* low-density non-crystalline InGaZnO<sub>4</sub> (mass density 5.24 g/cm³), O atom (bonded to 2 In and 1 Ga at 1.79 to 2.11 Å), defect-free, quenched sample 4: r²SCAN (remark: such values missed their lab check; a learned potential made the glass) C_Q(¹⁷O) 5.75 MHz, EFG asymmetry parameter η 0.57